## Y6In2GaP3 [C2/m]
PET-OMat-S (machine-learned potential) results
v_t (polycrystal): 2.626 km s⁻¹
Debye temperature Θ_D from the average sound velocity: 294.3 K